Computed values

Task: estimate the r²SCAN result for Cd4SSeTe2 (Amm2).
Answer: harmonic average of the effective mass of holes over crystal directions 0.231 m_e and highest Gamma-point phonon wavenumber of the calculated cell 241.4 cm^-1

Q: What does GGA-PBEsol give for LiRbTe (F-43m, no. 216) (remark: doubtful)?
A: The harmonic average of the effective mass of holes over crystal directions is 7.798 m_e.

Task: estimate the rev-vdW-DF2 result for SrSnN2 (I-42d, no. 122).
Answer: harmonic average of the effective mass of holes over crystal directions 0.687 m_e

Q: What does LDA give for Ca2MgPAs (Cmc2_1, no. 36)?
A: The harmonic average of the effective mass of holes over crystal directions is 3.068 m_e.